Simulation summary

LDA gives monoclinic Ge2O8SiSn (space group No. 6) an electron effective mass m* of 0.26 m_e.

PBEsol predicts that CeHf3O8 (space group Pm-3m) has a crystal density of 9.969 g/cc, a mean nearest-neighbor separation of 2.201 angstrom, a unit-cell parameter a of 5.115 angstrom, a mean separation ⟨d⟩ between cerium and its 8 closest neighbors of 2.282 angstrom and a mean separation ⟨d⟩ between hafnium and its 8 closest neighbors of 2.194 angstrom.